TiZnGe (P4/nmm); r2SCAN; bulk modulus 112 GPa
Cs2CeO3 (Cmc2_1, orthorhombic); r2SCAN; bulk modulus 37 GPa